Simulation summary

- RbSr2USe5 (Immm): r2SCAN+rVV10 shifted to the HSE06 gap calculated optical absorption onset relative to E_g 0.10 eV, absorption threshold for vertical transitions at α = 10 μm⁻¹ 2.19 eV, coefficient of direct absorption for 589 nm light 5.3 per μm, ideal solar cell efficiency for a 0.5 μm thick absorber with direct absorption only 26.5 %